First-principles data

We ran r2SCAN+rVV10 on a gain peak (mostly the Si-H stretch of SiH2 bonded to two O; the higher in wavenumber of 2 such) in the infrared difference spectrum (after less before, reacting groups only, field normal to the surface, 20 cm-1 line width) of the step O-H* + O-SiH2(NEt2)* → (O)2SiH2* + HNEt2 (earlier: SiH2(NEt2)2 binds at O-H and loses NEt2 as HNEt2) on a-InGaZnO₄ with 6.9 surface OH sites per nm² (in-plane cell area of 1.2 nm²) (remark: such values missed their lab check in r2SCAN+rVV10; one small patch, and a learned potential made the glass; the product may have lower forms) and found that its harmonic vibrational wavenumber ν̃ is 2213 cm^-1. We ran hybrid DFT (HSE06) on Ga-site W near the a-HfO₂/a-InGa₃Zn₂O₈ interface (0.9 Å into the amorphous InGa3Zn2O8 from interface 2, at a site bonded to 4 O, Fermi level at the VBM of amorphous InGa3Zn2O8, against bcc W and α-Ga) (remark: one site in one model; a charge may be bound only by the small cell; a hybrid's energy for a metal is a doubtful reference; not checked against measurements) and found that its defect formation energy in charge state -1 is 6.83 eV. When an O atom (bonded to 1 In and 2 Ga at 1.84 to 2.15 Å) in non-crystalline In–Ga–Zn oxide with [In]:[Ga]:[Zn] = 1:3:2 (quenched sample no. 6, free of defects) is calculated with HSE06 on r2SCAN geometries (remark: such values missed their lab check; a learned potential made the glass), the NQCC C_Q for ¹⁷O is 5.67 MHz. When the gas-phase dissociation CrO2H(NMe2)⁻ → CrO2(NMe2) + H⁻ is calculated with ωB97M-V//ωB97X-D3(BJ) (remark: not checked against measurements; unsure, as CCSD(T) disagrees; the double hybrid and the other functionals disagree), the 0 K dissociation energy is 3.71 eV. When a Ga atom (neighbours O at 1.86, 1.88 and 1.92 Å; H at 1.54 Å; nearest metal Ga at 3.16 Å; 1.54 Å from the defect) at an O vacancy holding one H (charge -1; as H on metal; the missing O was bonded to 1 In and 2 Ga; nearest metals Ga at 1.7 Å, In at 1.9 Å, Ga at 2.1 Å, Ga at 3.1 Å and Ga at 3.6 Å) in amorphous oxide of In and Ga in the atomic ratio 1:5 is calculated with DFT (r2SCAN) (remark: not checked against measurements; a learned potential made the glass; metals trap two of the electrons, and in HSE06 such forms are almost never as stable as charge +1; without the cell's charged background, about 0.2 eV higher per unit of positive charge; with the core hole its sign may differ), the ΔEB(Ga 1s, initial state) with respect to the pristine-film Ga average is -0.12 eV and the initial-state Ga 1s core-level binding energy shift relative to the same atom in the defect-free structure is -0.63 eV. When gaseous MoH3Cl is calculated with ωB97M-V//ωB97X-D3(BJ) (remark: the singlet is spin-contaminated, so the true gap may be twice this), the ΔE(triplet → singlet) is 42.6 kJ/mol. We ran r2SCAN on r2SCAN+rVV10 geometries on a C atom (bonded to H and 2 C, and to Co of the surface; one of 4 alike) of intact adsorbed CoCp2 on bare Co(0001) (coverage 1.19 per nm²) (remark: partly dissociated, with a bond stretched by over 18%; at best metastable, as a reacted form is lower) and found that its initial-state Bader charge of C (no core hole) is -0.15 e, its Bader charge of C with the core hole (hole charge included) is -1.26 e, its ΔN_Bader of the adsorbate (core-hole state minus ground state, overestimates charge transfer) is 0.80 and its spread of initial-state C 1s binding-energy shifts over like sites (maximum minus minimum) is 0.22 eV. We ran optB88-vdW//rev-vdW-DF2 on the reaction Rh(acac)3* → Rh(acac)2* + acac* on Rh(111) precovered with 1.3 acac per nm² (1.57 nm² cell, acac: acetylacetonate) (remark: the same calculation in rev-vdW-DF2 missed its lab check on clean surfaces' barriers; DFT didn't follow the whole path; further bonds break past the saddle) and found that its transition-state energy relative to the adsorbed reactant is 1.86 eV. When the O vacancy complexed with a Mg substitutional on Ti (V(O)–Mg(Ti)) in rutile TiO₂ (charge +1, spin 1/2, about C1 symmetry, nucleus: Ti with 6 O at 1.86 to 2.04 Å, 4.51 Å from the atom with the most spin) is calculated with r2SCAN on HSE06 geometries (remark: this charge is never the stable one; in a test radical the isotropic part was over 25% off the all-electron value), the A_iso(⁴⁷Ti) is -0.41 MHz and the dipolar hyperfine constant T for ⁴⁷Ti (A∥ = a_iso + 2T) is -0.12 MHz. We ran PBEsol ΔSCF on HSE06 geometries on a C atom (bonded to 4 Si at 1.85 to 1.94 Å; 2.9 Å from the defect's centre; 0.7 Å into the 4H-SiC from the interface) at an O vacancy (charge 0; 2.2 Å into the amorphous SiO2 from the interface) in a stack of SiO₂ on (112̄0)-oriented SiC (4H polytype) (remark: atoms' shifts narrowly missed their lab check; one small model of the interface) and found that its C 1s BE shift vs. the same atom without the defect is -0.02 eV, its initial-state contribution to the C 1s core-level shift relative to the same atom without the defect is 0.11 eV and its final-state component of the C 1s CLS vs. the same atom in the defect-free cell is -0.13 eV. When a surface Si atom (bonded to 2 Si and 2 Ti, and to C of the adsorbate; level with the adsorbate-free surface's top heavy atom; one of 2 alike) beside reacted CF (split into C (on Si and Ti) and F (on Ti)) on clean (001) face of TiSi₂ in the C54 structure (adsorbed at an areal density of 0.64/nm²) is calculated with r2SCAN ΔSCF on r2SCAN+rVV10 geometries (remark: its lab check passed, but had no case like this; the thin slab distorts; the surface is metastable, as it has a lower form; other products may be lower), the Si 2p3/2 core-level binding energy (CLBE, Fermi-level reference, aligned to one measured peak) is 99.62 eV, the binding energy offset of the silicon 2p3/2 photoemission peak from the substrate's own peak is 0.65 eV, the Si 2p3/2 XPS shift due to initial-state effects, measured from the substrate's own peak is 0.54 eV and the relaxation contribution to the Si 2p3/2 chemical shift with respect to the substrate peak is 0.11 eV. We ran r2SCAN+rVV10 on the band of the scissor of SnH2 bonded to Ge (one mode per cell) at the reacting site after the step SnH4(g) → SnH3* + H* (at neighbouring atoms of two dimers in one row (bare Si and bare Ge)) on clean Si(001)-(2×1) surface (in-plane cell area of 2.4 nm²) (remark: the product may have lower forms) and found that its harmonic vibrational wavenumber ν̃ is 674 cm^-1 and its harmonic wavenumber ν̃ of the deuterated analogue (D instead of H) is 480 cm^-1. When an O atom (neighbours Ga at 1.81 Å (which has 4 O), Ga at 1.84 Å (5 O), Zn at 2.06 Å (4 O)) in amorphous oxide of Ga and Zn in the atomic ratio 2:1 (quenched sample no. 8, free of defects) is calculated with HSE06 ΔSCF on r2SCAN geometries (remark: not checked against measurements; a learned potential made the glass), the EB(O 1s) − ⟨EB(O 1s, defect-free film)⟩ is -0.09 eV. We ran LC-ωPBE on a Ga DB backed by three N atoms near the interface of SiO₂ with the polar faces of Al₀.₂₅Ga₀.₇₅N (0.6 Å into the Al0.25Ga0.75N from interface 1, the metal face, (0001), of Al0.25Ga0.75N against SiO2, total charge 0, reaction: among the atoms of Ga• + HF, a step that breaks F-H and forms Al-F and O-H) (remark: one path at one site in one model; a more direct path may be much lower; an end point may not be fully relaxed; more than one step, with one saddle converged; no saddle lies above both ends; not checked against measurements) and found that its ETS − E(DB⁰) − E(HF, gas) is -0.46 eV. We ran ωB97M-V/SMD//B3LYP-D4 on the aqueous cleavage of the Si-O bond of SiF3-OSiH3 (a cluster model of SiO2) by F⁻ (no further explicit waters, etchant at 1 mol/L, associative path) (remark: this method missed its lab check; the vibrations don't confirm a saddle; with so few waters the separated reactants lie too high, so the etchant seems too reactive) and found that its Gibbs free energy of the first transition state (Si-F bond formation) relative to the separated reactants at 25 °C is 18.1 kJ/mol. We ran ωB97M-V/SMD//B3LYP-D4 on the second TS in the aqueous Al-N bond-breaking reaction between H₂SO₄ and the Al(OH)₂(H₂O)-NHAl(OH)₂(H₂O) cluster model of AlN (3 further explicit waters, etchant at 1 mol/L, its parts already together, a path on which the metal first binds the new group; at this point: Al-N breaks and H transfer) and found that its Al-N Wiberg bond order (bond to the leaving group) is 0.06, its intrinsic atomic orbital (IAO) charge on the Al center is 1.53 e and its leaving N atom charge (IAO) is -1.10 e. When an O atom (neighbours Ga at 1.89 Å (which has 4 O), In at 2.14 Å (5 O), In at 2.15 Å (5 O); 2.33 Å from the defect) at an O vacancy with one H 3.7 Å away (charge -1; as H on metal; the missing O was bonded to 1 In, 1 Ga and 1 Zn; the metals nearest to the vacant site are In at 2.2 Å, In at 2.6 Å, Ga at 3.3 Å, Zn at 3.6 Å and Ga at 3.8 Å) in amorphous In-Ga-Zn oxide (In:Ga:Zn = 2:1:1) is calculated with DFT (r2SCAN) (remark: not checked against measurements; a learned potential made the glass; it may ionize in a larger cell; metals trap two of the electrons, and in HSE06 such forms are almost never as stable as charge +1; includes a lasting rearrangement of the glass; without the cell's charged background, about 0.2 eV higher per unit of positive charge; with the core hole its sign may differ), the ΔEB(O 1s, initial state) with respect to the pristine-film O average is 0.33 eV and the initial-state O 1s core-level binding energy shift relative to the same atom in the defect-free structure is 0.87 eV. When the reaction Al(Me-amd)(CH3)* → Al(Me-amd)* + CH3* on Al/Cu-terminated θ-CuAl2(101) (Me-amd: N,N'-dimethylacetamidinate) is calculated with rev-vdW-DF2, the Al-C separation at the saddle point for the dissociating bond is 2.55 Å, the abs(ν_imag) at the TS, rigid slab is 96 cm^-1, the net Bader charge on the adsorbate in the activated complex is 0.35 e and the zero-point energy correction to the forward activation energy is -0.03 eV. We ran ωB97X-D3(BJ) on GeCl₂(NH₂)₂ + NH₃ → GeCl(NH₂)₃ + HCl (gas-phase protonolysis) and found that its d(Ge-Cl) for the reacting bond of reactant 1 is 2.14 Å, its Mayer bond order of the reacting Ge-Cl bond in the first reactant is 1.05, its q(Ge) (Hirshfeld, reactant 1) is 0.49 e, its bond distance d(H–N) (reactant 2, reacting bond) is 1.01 Å and its BO_Mayer(H–N) of the reacting bond in reactant 2 is 1.00. We ran DD-PBE0 on HSE06 geometries on a Ni substitutional on Si (Ni(Si)) in zinc blende Si₀.₅Ge₀.₅ (an ordered alloy, charge +1, spin 1/2, about C3v symmetry, nucleus: Si with 4 Ge at 2.40 Å, 7.86 Å from the atom with the most spin, mean of 3 alike) (remark: sensitive to the k-mesh) and found that its spin density integrated over the atom's Voronoi cell is 0.008 electrons. When Cl on C's site next to interstitial O in 4H-SiC (P63mc) (4H polytype, charge +1, Cs symmetry) is calculated with PBEsol at r2SCAN's lattice (remark: the structure may be metastable in r2SCAN; may depend on the cell's size and k-points), the average O–Si bond length over 2 bonds to the defect O is 1.660 Å. We ran DFT (r2SCAN) on an H atom (neighbours Ga at 1.68 Å (which has 4 O), In at 2.00 Å (5 O); nearest O at 2.42 and 2.44 Å) at an O vacancy with one H 5.5 Å away (charge +1; as H on metal; the missing O was bonded to 1 In and 2 Ga; the metals nearest to the vacant site are Ga at 1.8 Å, Ga at 2.1 Å, In at 2.3 Å, Ga at 2.8 Å and Ga at 3.3 Å) in non-crystalline In–Ga–Zn oxide with [In]:[Ga]:[Zn] = 2:3:1 (remark: such values missed their lab check, which had only other elements; a learned potential made the glass) and found that its C_Q (e²qQ/h) of ²H is 0.051 MHz and its asymmetry parameter η of the electric field gradient tensor is 0.67. We ran HSE06 on r2SCAN geometries on a Ga atom (bonded to 4 O at 1.81 to 1.89 Å) (the lower in coupling of 2 such) in amorphous oxide of Ga and Zn in the atomic ratio 1:1 (quenched sample no. 6, free of defects) (remark: such values missed their lab check; a learned potential made the glass) and found that its C_Q(⁷¹Ga) is -21.6 MHz. We ran HSE06 ΔSCF on r2SCAN+rVV10 geometries on a B atom (bonded to 3 Cl, and to O of the surface) of intact adsorbed BCl3 on monoclinic HfO₂ with a fluorinated (001) face carrying bridging fluorine at an areal density of 7.6 nm⁻² (adsorbed at an areal density of 0.95/nm²) (remark: not checked against measurements; one of several forms of this termination; the surface is metastable, as it has a lower form; partly dissociated, with a bond stretched by over 18%) and found that its EB(B 1s) − EB(B 1s of B bonded to 3 Cl in gas-phase BCl₃) is -1.78 eV. We ran RPBE//r2SCAN+rVV10 on the reaction Ag* + Cl* + Hhfac(g) → Ag(hfac)* + HCl(g) at a top Ag atom (originally bonded to 4 Cl) on (100)-oriented AgCl surface (surface area of 1.81 nm² per cell) (remark: not checked against measurements; includes a rearrangement of the surface; the whole slab distorted, so it may not be the real surface) and found that its reaction energy of the ligand's uptake is 1.64 eV. We ran B2GP-PLYP-D3(BJ)//ωB97X-D3(BJ) on the gas-phase dissociative electron attachment e⁻ + MnCp(CO)2(NCMe) → MnCp(CO)(NCMe)⁻ (rearranged) + CO (NCMe: acetonitrile) (remark: not checked against measurements; the double hybrid and the other functionals disagree; a ground state's spin is unsure) and found that its 0 K thermochemical threshold energy is 2.36 eV. When interstitial I in RhSi (Pnma) (I takes a site of Si and pushes that atom out, under 1 bar of I2, if no compound forms) is calculated with RPBE on rescaled r2SCAN geometries (remark: not checked against measurements; the lowest interstitial has a host atom off its site, which may take a high barrier to reach; the small cell strains the interstitial, raising its energy), the log10 of the equilibrium concentration of dissolved I in atoms per host atom at 100 °C is -86.9, the log10 of the equilibrium concentration of dissolved I in atoms per host atom at 400 °C is -50.3 and the log10 of the equilibrium concentration of dissolved I in atoms per host atom at 800 °C is -33.3. When interstitial H in amorphous In-Ga-O with an In/Ga atomic ratio of 1/2 (realization no. 1 of the 180-atom cell) is calculated with HISS + transition-state theory with r2SCAN prefactors (remark: a learned potential made the glass; the activation energy is too high, to judge by measurements), the activation energy of the defect diffusion coefficient, charge +1, 100–400 °C is 1.35 eV and the log10 D0 (cm²/s), q = +1, 100–400 °C is -2.0. We ran PBEsol on HSE06 geometries on a Ga substitutional on Hf complexed with a Ga substitutional on Hf (Ga(Hf)–Ga(Hf)) in ordered Hf₀.₅Zr₀.₅O₂ (Pc) (polar orthorhombic phase, Hf and Zr in alternate (001) planes, charge -1, spin 1/2, about C1 symmetry, nucleus: Zr with 7 O at 2.03 to 2.29 Å, 2.19 Å from the atom with the most spin) (remark: this charge is never the stable one) and found that its spin density integrated over the atom's Voronoi cell is -0.007 electrons. We ran DFT (PBEsol) on the band of the antisymmetric N-C stretch of CH3 bonded to N (mixed with the rock of CH3 bonded to N; the lower in wavenumber of 2 such; one mode per cell) at the reacting site before the step O-Hf(C5H5)(NMe2)2* → O-HfH(C5H5)(NMe2)* + MeN=CH2 (earlier: HfCp(NMe2)3 binds at O-H and loses NMe2 as HNMe2) on (101)-oriented alpha-cristobalite SiO₂ with 4.9 Q3 Si-OH surface sites per nm² (in-plane cell area of 1.6 nm²) (remark: not checked against measurements) and found that its out-of-plane IR intensity per cell is 0.5 km/mol. When a surface Ta atom (bonded to 5 N, and to N of the adsorbate; level with the adsorbate-free surface's top heavy atom) beside adsorbed atomic N on bare cubic TaN(100), distorted (coverage 0.65 per nm²) is calculated with r2SCAN ΔSCF on r2SCAN+rVV10 geometries (remark: its lab check passed, but had no case like this; the thin slab distorts; the surface is metastable, as it has a lower form; the slab is probably too thin, so it may be 0.4 eV off; a bond of the surface opens), the binding energy offset of the tantalum 4f7/2 photoemission peak from the substrate's own peak is -0.89 eV, the Ta 4f7/2 XPS shift due to initial-state effects, measured from the substrate's own peak is -1.74 eV and the relaxation contribution to the Ta 4f7/2 chemical shift with respect to the substrate peak is 0.85 eV. When the reaction Ga-O + NH3 → Ga-NH2 + H-O of one molecule with one Ga-O bond in amorphous Ga₂O₃ network (after reaction at a single typical 1.88 Å bond, target Ga originally 4-fold coordinated by O, leaving O 3-fold by Ga at 123° and 136° to the bond) is calculated with r2SCAN+rVV10 (remark: a learned potential made the glass; other bonds change too; the attacked bond doesn't fully break), the Bader charge on the attacked Ga atom is 1.95 e, the atoms-in-molecules (AIM) net charge of the leaving oxygen is -1.32 e, the Bader charge on the N atom of the molecule is -1.39 e and the QTAIM charge of the transferred H atom is 0.63 e.